* reconstruction of clean monoclinic HfO$_{2}$(001) in which 2 Cl were then put in place of O at 5.7 per nm², recoil ejection of HfCl from the surface, kick along the outward normal to the group HfCl as a whole, which has 2 Hf-O and 3 Hf-Cl bonds to the surface and whose Hf lies 2.26 Å below the highest atom, 1.06 nm² cell at 0 K: r²SCAN mean Hf–O anchoring bond length, pre-kick 2.04 Å, mean Hf–Cl anchoring bond length, pre-kick 2.52 Å, intra-group Hf-Cl bond length in the unkicked structure 2.33 Å, total QTAIM charge of the group prior to recoil 1.86 e, Bader charge on the kicked Hf atom before the kick 2.47 e, pre-recoil average Bader net charge of the chlorine atoms bonded to it -0.66 e